4H-SiC, complex of silicon-site gallium and a silicon monovacancy, at the h site of Si and the k site of Si, spin moment 3 μB in charge state -2 and 2 μB in charge state -3 / r2SCAN + one-dimensional multiphonon theory with HSE06 coupling (remark: the spin is unsure; the pair isn't bound at some charges; from an extrapolated curve; such values missed their lab check badly, and real capture can be far faster) / direct multiphonon-emission cross section for conduction-band electron capture at 300 K, q = -2 6.8e-21 cm²
vacuum-separated Hf0.5Zr0.5O2 (100) slab containing 6 cation planes and constructed from the antipolar orthorhombic structure (space group Pbca), indexed with a = 10.0 Å, b = 5.2 Å, c = 5.1 Å, Hf and Zr on alternating planes, each surface with 1 NH in place of O per 27 Å² / r2SCAN+rVV10 (remark: not checked against measurements; the bare film is only metastable; sensitive to the arrangement of H) / ionisation energy change ΔIE from the bare film (bulk band-edge reference, two-face average) -0.84 eV
unsupported (100) nanosheet comprising 6 cationic layers of orthorhombic Pca21-HfO2, polar axis ∥ c, uncapped, 1×2 cell, Hf-site Sc doping in the first subsurface cation plane, 2 Sc and 1 O vacancy per 51 Å² / r2SCAN+rVV10 (remark: not checked against measurements; the k-mesh can miss a band edge) / IE (dopant-side face) 7.36 eV / far-side ionization potential (IP) 7.67 eV / EA (surface nearest the dopants) 3.34 eV / electron affinity of the far surface 3.65 eV / calculated band gap (counting any surface states) 4.02 eV
Al(C2H5)3* → Al(C2H5)2* + C2H5* over Al3Sc(111) terminated by Al and Sc, N(CH3)2 precoverage 3.4 nm⁻², surface cell area 1.16 nm² / rev-vdW-DF2 (remark: the layer rearranges into a higher form than its reference, and a lower one may exist) / d_TS(Al-C), breaking bond 2.45 Å / imaginary frequency of the transition state (magnitude, rigid slab) 148 cm^-1 / q_ads(TS), net Bader charge -0.73 e / zero-point vibrational energy correction to the forward reaction barrier 0.03 eV
Ga-O bond breaking by OH⁻(aq) in Ga2O3 modeled as a GaCl2(H2O)-OGa(OH)2(H2O) cluster, 3 extra explicit H2O, [etchant] = 1 M, hydrolysis pathway / ωB97M-V/C-PCM//B3LYP-D4 (remark: this method missed its lab check; the metal has fewer neighbors than in many solids, so may react far more easily than its film; the metal may hold too few waters; ωB97M-V's barriers on metals are below measured ones; forms with a further bridge, which can be much lower, were left out) / ΔG‡ at 25 °C (maximum rise in G from the reactants or any prior minimum) 23.8 kJ mol⁻¹ / decadic logarithm of the Eyring–Polanyi rate per bond in s⁻¹ at 25 °C with etchant at 1 mol dm⁻³ 8.6
added argon atom in amorphous TaN, in one cell, at the highest saddle of the easiest endless path, with nearby atoms Ta 2.41, Ta 2.43, N 2.45, Ta 2.47, N 2.48, N 2.56, Ta 2.57, N 2.60 Å away, without zero-point energy / DFT-r2SCAN (remark: not checked against measurements; a saddle's energy may be too low, if the glass itself settled; for H in metallic glasses such barriers are mostly above the measured ones; a learned potential made the glass) / activation energy of permeation per atom, from Ar gas 8.68 eV / activation energy of the diffusion coefficient 5.34 eV
In-Zn-O in the amorphous phase (In:Zn at. ratio 1:2), In atom (bonded to 5 O; 2.67 Å from the defect) at interstitial H (charge -1; as a hydroxyl; nearest metals Zn at 2.7 Å, In at 2.7 Å, Zn at 2.8 Å, Zn at 3.1 Å and Zn at 3.1 Å) / DFT-r2SCAN (remark: not checked against measurements; a learned potential made the glass; it may ionize in a larger cell; metals trap two of the electrons, and in HSE06 such forms are almost never as stable as charge +1; includes a lasting rearrangement of the glass; without the cell's charged background, about 0.2 eV higher per unit of positive charge; with the core hole its sign may differ) / initial-state In 1s binding energy relative to the average for indium in the defect-free film 0.25 eV / initial-state contribution to the In 1s binding energy shift, referenced to the same atom with no defect present 0.03 eV
beta-Si3N4, nitrogen-site selenium, site: N, Wyckoff 2c (3-fold axis), charge state: -1 / HSE06 (partly with r2SCAN force constants) + T-matrix (remark: not checked against measurements; the defect's scattering is probably a little low; a charged defect's resonance can depend on the cell's size; this method makes the pure crystal's conductivity far too high) / lowest phonon scattering resonance frequency (sharp or broad) from phase-shift analysis 4.2 THz
Mn substituting for Ni at the (111) twin boundary in MnP-type NiSi, 2.63 solute atoms per nm² / PBEsol + Landauer transport (remark: the same calculation in r2SCAN missed its lab check on pure metals' clean boundaries; what a magnetic solute adds depends strongly on the functional; may not be converged) / RA_↑ 3.15 fΩ m² / spin-down RA product 3.89 fΩ m²
Mo(N(CH3)2)4 adsorbed on Mo(321) precovered with 3.0 N(CH3)2 per nm², surface cell area 1.67 nm² / rev-vdW-DF2 (remark: a rough estimate, and no saddle) / molecular penetration barrier of the covering layer, gas-phase reference 1.09 eV
CoSi (space group P213), I trapped at a vacancy of Co, I next to 6 Co and 7 Si, one Si atom moved from its own site to a site of Co / PBEsol on rescaled r2SCAN geometries (remark: not checked against measurements; the small cell strains the interstitial, raising its energy) / E_b of interstitial I to the vacancy (no ZPE, E_b > 0 for attraction) 3.72 eV / energy released when the vacancy captures an interstitial I atom (positive if exothermic, with r²SCAN zero-point correction) 3.71 eV
SiH3CH3(ads) → CH3(ads) + SiH3(ads) on Si-terminated TiSi2(111) (C54 phase) precovered with 8.8×10¹⁴ Si atoms/cm², surface cell area 1.36 nm² / rev-vdW-DF2 (remark: not checked against measurements) / Δ_rE for separately adsorbed species -0.60 eV
bare Re(0001) substrate, ordered monolayer of the amine C12H27N (R-NH2 → RNH2*, R = dodecyl), 3.81 molecules/nm², 1 per cell / BEEF-vdW on rev-vdW-DF2 geometries (remark: this kind of calculation missed its lab check; such changes were mostly too negative) / change in work function after coating (Δφ) -2.66 eV
HfC (space group Fm-3m, cubic), hafnium-site indium, chemical-potential range limited by precipitation of the pure elements or by vacancies forming spontaneously, without other compounds as competing phases / optB86b-vdW on r2SCAN geometries (remark: not checked against measurements) / In impurity formation energy in the Hf-rich limit, referenced to bulk In 5.67 eV / In impurity formation energy in the C-rich limit, referenced to bulk In 4.25 eV
W (space group Pm-3n, cubic), vacancy-mediated migration of manganese, on the W sublattice, in a pair with one W vacancy / PBEsol on r2SCAN geometries (remark: the same calculation in r2SCAN missed its lab check on differences between solutes) / activation energy of diffusion with equilibrium vacancies 6.51 eV / activation energy of diffusion at a fixed vacancy concentration 2.76 eV
the gas-phase ligand exchange WH2Cp2 + TiCl4 → WHCp2Cl + TiHCl3 / r2SCAN-D4//ωB97X-D3(BJ) (remark: not checked against measurements) / molar reaction enthalpy Δ_rH at T = 298 K 119.7 kJ mol⁻¹
monoclinic HfO2 (space group P21/c), C on O's site next to Si on Hf's site, on the O site with 4 Hf neighbours at a mean 2.20 Å, net spin 1 μB at charge -1 and 0 μB at charge -2 / DFT-HSE06 (remark: one charge is never the lowest (negative U)) / (−/2−) double acceptor level above the valence band 3.37 eV / (−/2−) double acceptor level below the conduction band 2.35 eV
interstitial C near the interface of amorphous Al2O3 on amorphous InGaZn4O7, 0.1 Å into the amorphous Al2O3 from interface 2, bonded to 2 O + 1 Zn at charge +3, bonded to 1 Ga + 1 O + 1 Zn at charge 0, Fermi level at the VBM of amorphous InGaZn4O7, against graphite / HISS (remark: one site in one model; includes a wider rearrangement of the stack; not checked against measurements) / formation energy of the +1 charge state 1.02 eV / formation energy of the 0 charge state 4.47 eV
amorphous multicomponent oxide with In, Ga and Zn cations in a mole ratio of 1:2:1, In atom (bonded to 6 O; to 7 O without the defect; 2.39 Å from the defect) at an O vacancy (charge +2; the missing O was bonded to 1 In and 2 Ga; nearest metals In at 2.4 Å, Ga at 2.4 Å, Zn at 2.7 Å, Zn at 2.8 Å and Zn at 3.0 Å) / DFT-r2SCAN (remark: such values missed their lab check, which had only other elements; a learned potential made the glass) / C_Q(¹¹⁵In) -188 MHz / quadrupolar asymmetry 0.56
Zn2SnO4 (P4122) with Mo on 3.12% of the Zn sites (7.7×10²⁰ cm⁻³), periodic array of neutral dopants, site beside 6 O, at the undoped r2SCAN lattice, no spin-orbit coupling / TASK on r2SCAN geometries (remark: not checked against measurements) / E_F − E_C (rigid-band approximation, undoped host at the same electron concentration) 0.888 eV / rigid-band density of states at the Fermi level of the undoped host at the same electron concentration 1.6e+21 per eV per cm³
Nb (space group Im-3m), H-N pair (interstitial H and interstitial N), 108-site supercell / RPBE on rescaled r2SCAN geometries (remark: not checked against measurements; the interaction reaches far, so further shells and periodic images may matter; only an order of magnitude, with no vibrational entropy) / log₁₀ K_pair at 100 °C (dilute-limit equilibrium ratio of pair concentration to the product of isolated-solute concentrations, all per host atom) 1.4 / log₁₀ K_pair at 400 °C (dilute-limit equilibrium ratio of pair concentration to the product of isolated-solute concentrations, all per host atom) 1.1
gas-phase oxidative addition Pt(CH3)2(cod) + GeH4 -> PtH(GeH3)(CH3)2(cod) (cod = 1,5-cyclooctadiene), cod: 1,5-cyclooctadiene / ωB97X-D3(BJ) (remark: the path may end in a higher isomer of the product) / separation in the product of the germanium and hydrogen atoms whose bond was cleaved 4.05 Å / MBO of the broken Ge–H bond in the product 0.10 / d(Pt–Ge) of the new bond in the product 2.47 Å / Mayer's bond order for the new platinum-germanium bond in the reaction product 0.78 / d(Pt–H) of the new bond in the product 1.62 Å / Mayer's bond order for the new platinum-hydrogen bond in the reaction product 0.72
calcium-doped wurtzite ZnO (50% of cation sites), 0 GPa, Zn24Ca24O48 quasirandom supercell, single configuration, one polar domain / DFT-r2SCAN (remark: not checked against measurements) / stiffness tensor element c11 141 GPa / stiffness tensor element c12 104 GPa / stiffness tensor element c13 79 GPa / stiffness tensor element c33 93 GPa / stiffness tensor element c44 45 GPa
C on Ga's site with added H near the interface of Al2O3 on GaN(0001), d = 3.3 Å into GaN, interface 1: Ga-polar GaN(0001)/Al2O3 / DFT-r2SCAN (remark: one site in one model; the passivant doesn't stay bonded at the defect; not checked against measurements) / H binding energy at fixed charge state q = +2 (free-atom reference, positive = bound) 4.32 eV / H binding energy at fixed charge state q = +1 (free-atom reference, positive = bound) 2.72 eV / H binding energy E_b (free-atom reference, positive if bound, E_F at GaN midgap) 3.11 eV